DFT results

| Crystal | Case | Method | Remark | Ground-state q_Bader(N) [e] | Final-state partial charge on N from Bader analysis, including the charge of the core hole [e] | Bader electrons gained by the adsorbate upon core-hole creation (overestimates the charge transfer) | Difference between the highest and lowest initial-state N 1s shifts of like atoms [eV] |
|---|---|---|---|---|---|---|---|
| β-Si3N4(10-10) termination carrying 4.5 NH2 + 4.5 NH per nm² | N atom (in C6H18HfN3; bonded to 2 C and Hf; one of 3 alike) of the adsorbed product of the step N-H* + Hf(NMe2)4 → N-Hf(NMe2)3* + HNMe2, surface coverage 0.76 nm⁻² | r2SCAN on r2SCAN+rVV10 geometries | the product may have lower forms | -1.30 | -1.20 | 0.14 | 0.30 |